ωB97X-D3(BJ) predicts that gaseous Rh(Me-amd)(CO)2 (name: dicarbonyl(N,N'-dimethylacetamidinato)rhodium) has a center-to-ligand Rh-N separation of 2.071 Å, a center-to-ligand Rh-C separation of 1.867 Å, a C–Rh–C angle of 93 °, a smallest ∠(C–Rh–N) of 102 °, a largest C–Rh–N bond angle of 166 ° and a N–Rh–N angle of 64 °.